Formula  Theory  Remark  Result
amorphous Al45Sr33Hf22 oxide  r2SCAN with HSE06's shift  a learned potential made the glass  theoretical optical band gap (Tauc) 5.582 eV; n (λ = 633 nm) 1.774
melt-quenched amorphous Al0.55Si0.29Na0.16Ox  r2SCAN+rVV10  a learned potential made the glass; this method failed its lab check; its conductivities tend to be low  thermal conductivity at 100 K from Allen-Feldman theory 0.463 W m⁻¹ K⁻¹; thermal conductivity at 150 K from Allen-Feldman theory 0.674 W m⁻¹ K⁻¹; thermal conductivity at 200 K from Allen-Feldman theory 0.824 W m⁻¹ K⁻¹; thermal conductivity at 250 K from Allen-Feldman theory 0.932 W m⁻¹ K⁻¹; thermal conductivity at 400 K from Allen-Feldman theory 1.11 W m⁻¹ K⁻¹; thermal conductivity at 500 K from Allen-Feldman theory 1.18 W m⁻¹ K⁻¹